Compound & System & Method & Remark & NQCC C_Q for Ga-71 [MHz] \\
\hline
amorphous InGaZnO4 of low density (4.75 g/cm³) & Ga atom (bonded to 4 O; 3.56 Å from the defect) at an O vacancy (charge +2; the missing O was bonded to 2 Ga and 1 Zn; nearest metals Ga at 2.5 Å, Ga at 2.9 Å, Zn at 3.0 Å, Ga at 3.6 Å and In at 3.8 Å) & LAK on r2SCAN geometries & such values missed their lab check; a learned potential made the glass; the sign means little, as η is near 1 & -11.2 \\